DFT results

Crystal  Space group  Case  Method  Remark  Result
GaInAs2 (gallium indium arsenide)  #166  -  HSE  -  V/N 21 Å³/atom
PtAl4Ge (platinum aluminum germanide)  #123  -  r²SCAN  -  E_form -0.5 eV/atom
GeLi2MgSe4  #82  -  r2SCAN+SOC  -  V/N 24 Å³/atom
Rb2GaF5 (rubidium gallium fluoride)  #123  lattice parameters set to K2GaF5 values  GGA-PBEsol  -  computed minimum direct band gap 5.968 eV
Sr2CuIrIn4 intermetallic  #38  -  PET-OMat-S (machine-learned potential)  -  minimum optical phonon frequency ω_min at the Γ point (imaginary modes negative) 62.13 cm⁻¹
CCsFO3Sr  #187  -  r²SCAN  -  average electron effective mass 0.53 m_e
TiTaCu intermetallic  #129  P = 6 GPa  vdW-DF-cx  -  V/N 15 Å³/atom
In4S2SeTe3  #1  -  SevenNet-0 (machine-learned potential)  without LO-TO splitting  highest Γ-point phonon frequency 292 cm⁻¹